Simulation summary

| Compound | System | Functional | Remark | ΔBE(Zr 3d5/2) vs. the substrate peak [eV] |
|---|---|---|---|---|
| hydroxylated (-111) face of monoclinic-phase ZrO2 bearing 4.5 bridging OH groups per square nanometer | surface Zr atom (bonded to 6 O, and to S of the adsorbate; 1.7 Å below the adsorbate-free surface's top heavy atom; one of 2 alike) beside the adsorbed product of the step OH* + EtSH → SEt* + H2O, surface coverage 0.75 nm⁻² | PBEsol ΔSCF on r2SCAN+rVV10 geometries | its lab check passed, but had no case like this; the product may have lower forms; less sure for a transition metal in a compound | -0.10 |